Computed values

| crystal | space group | system | functional | remark | result | expt. |
|---|---|---|---|---|---|---|
| PrPd3Au2 | P6/mmm | - | r2SCAN meta-GGA | - | calculated density 12.26 g/cc; E_compound − E_competing phases 25 meV per atom; electronic density of states at the Fermi level N(EF) 0.43 per eV per atom | - |
| Sn2Te3 | R-3m | - | r2SCAN meta-GGA | - | heat of formation -0.22 eV per atom | - |
| aluminum tantalate | C2/m | - | the RPA on formation and cohesion (on r2SCAN's orbitals) | - | ACFDT-RPA formation energy -3.19 eV per atom; RPA cohesive energy 6.70 eV per atom | - |
| Ga4Sb3As | I-42m | interstitial O | the study of a defect (r2SCAN+rVV10, against HSE06's band edges) | - | defect formation enthalpy at mid-gap EF under the growth conditions most favourable to the defect 2.17 eV; interstitial formation energy at mid-gap (elemental reference) -1.13 eV | - |
| ZrCu6Si2 | P4/mmm | (113) slab | r2SCAN meta-GGA | - | work function φ 4.52 eV | - |
| Y9Sb5O5 | P4/n | - | r2SCAN+rVV10 | - | magnetic moment per atom 0.00 μ_B/atom | - |
| niobium monosulfide | P-6m2 | (10-10) slab | the study of adsorption in HSE06 (starting from r2SCAN's structures) | - | ΔE_H* (HSE06) -0.80 eV | - |
| V3Pd5 | Pbam | - | r2SCAN meta-GGA | - | magnetic moment per atom 0.00 μ_B/atom | - |
| Li2PbO3 | C2/c | (130) surface | r2SCAN meta-GGA | - | surface energy γ 0.98 J/m2 | - |
| Dy3SiS2 | Immm | (103) slab | r2SCAN meta-GGA | - | surface energy γ 0.78 J/m2 | - |
| Hf3Zr2Ga3 | P6_3/mcm | - | r2SCAN meta-GGA | - | maximum local magnetic moment 0.22 μ_B; saturation magnetization 0.08 T; spin polarization ratio at the Fermi energy (absolute value) 3 %; energy advantage of parallel spin alignment over the best alternative arrangement 6 meV per magnetic atom | - |
| Ag2BeSiS4 | I-4 | start: r²SCAN | G0W0@r2SCAN | - | lowest direct r2SCAN+G0W0 bandgap 3.71 eV; energy of the minimum direct gap above Eg in r²SCAN-based G₀W₀ 0.14 eV | - |
| PbSn3 | P-4m2 | (110) slab | r2SCAN+rVV10 | - | surface energy γ 0.65 J/m2 | - |
| Heusler Co2TiGe | - | (110) slab | r2SCAN meta-GGA | - | non-dissociative NH3 adsorption energy with the r2SCAN functional -1.20 eV | - |
| Tm2TiO5 | Pnma | interstitial F | the study of a defect in HSE06 (with r2SCAN's lattice and size correction) | 4f levels left out | depth of the defect donor level from the conduction band edge (HSE06 hybrid functional) 3.20 eV; defect acceptor charge transition level (CTL) relative to EV from the HSE06 hybrid functional 2.07 eV; ionisation energy of the defect's deepest level with respect to the nearer band edge (HSE06) 2.07 eV | - |
| ZnFeB4C16N16 | P-3m1 | - | r2SCAN+rVV10 | - | calculated density 1.77 g/cc; E_compound − E_competing phases 547 meV per atom; atomization energy per atom 5.89 eV per atom | - |
| CdGa4P4S | R3m | - | r2SCAN+rVV10 | - | G 46 GPa; Young modulus 117 GPa | - |
| RuAl3 | P4_2/mnm | - | r2SCAN+rVV10 | - | average volume per atom 17.2 Å³/atom | - |
| Sr2La2O5 | Cmcm | - | the study of doping limits (r2SCAN, against HSE06's band edges) | - | VBM-referenced Fermi energy at the hole-doping limit 1.54 eV; n-type dopability limit below the conduction-band minimum (CBM) 0.16 eV | - |
| Sn6GeO8 | F-43m | - | derived from a search for surface states (r2SCAN) | a learned potential puts a cut that couldn't be used 0.30 J/m² lower | fraction of the bulk semilocal band gap retained at the surface 96 % | - |
| CrTa3Se6 | P6_322 | - | r2SCAN meta-GGA | - | maximum local magnetic moment 3.19 μ_B; saturation magnetization 0.18 T; spin polarization ratio at the Fermi energy (absolute value) 82 %; energy advantage of parallel spin alignment over the best alternative arrangement 28 meV per magnetic atom | - |
| calcium molybdate | I4_1/amd | - | r2SCAN meta-GGA | - | calculated density 3.72 g/cc; E_compound − E_competing phases 43 meV per atom; atomization energy per atom 5.89 eV per atom | CaMoO4 (powellite, I41/a): density 4.3 g/cm³ |
| ErCo2Si2 | I4/mmm | - | r2SCAN meta-GGA | - | calculated density 8.01 g/cc; E_compound − E_competing phases -94 meV per atom; electronic density of states at the Fermi level N(EF) 0.41 per eV per atom | - |
| Co4In13 | C2/m | - | r2SCAN meta-GGA | - | calculated density 8.06 g/cc; E_compound − E_competing phases 106 meV per atom; atomization energy per atom 2.85 eV per atom; electronic density of states at the Fermi level N(EF) 0.45 per eV per atom | - |